Calculated properties

Q: What does PBEsol give for RaTiSeO6 (space group P312) (at 6 GPa)?
A: The average volume per atom is 13.8 Å³ per atom.

Q: What does PBEsol give for YbSb2O4I (space group P4/mmm)?
A: The average volume per atom is 16.1 Å³ per atom.

Task: estimate the rev-vdW-DF2 result for VPtSe3Te (space group Pm).
Answer: average volume per atom 21.9 Å³ per atom

Q: What does LAK give for Ba2Sr4TiO8 (space group I4/mmm)?
A: The average volume per atom is 18.6 Å³ per atom.

Q: What does HSE06 give for Mo4AlGeC2 (space group P-6m2)?
A: The average volume per atom is 13.1 Å³ per atom.

Q: What does CHGNet 0.3.0+D3(BJ) (machine-learned potential) give for Kr (space group P63/mmc) (at 8 GPa)?
A: The average volume per atom is 24.8 Å³ per atom.

Task: estimate the r2SCAN result for Sn3AsO4F3 (space group R3).
Answer: average volume per atom 18.2 Å³ per atom

Task: estimate the OFR2 result for HfTaW2C4 (space group C2/m) (-0.8% biaxial strain in the (001) plane).
Answer: average volume per atom 10.9 Å³ per atom